Calculated properties

BaSrCaRuO₆ in I-4 was studied in HSE (remark: doubtful: the cell and its end members may not have kept one structure), where its excess enthalpy over a mechanical mixture of I4/m Ba₂CaRuO₆ and I4/m Sr₂CaRuO₆ equals 8.035 meV per atom.